Simulation summary

bare TiN(100), surface N atom (bonded to 5 Ti, and to Al of the adsorbate; 0.1 Å above the adsorbate-free surface's top heavy atom) beside intact adsorbed AlEt3, coverage 0.86 per nm²; r2SCAN+rVV10; min. N-Ti bond distance: 2.18 angstrom; d_max(N–Ti): 2.20 angstrom; surface–adsorbate N–Al bond length: 1.93 angstrom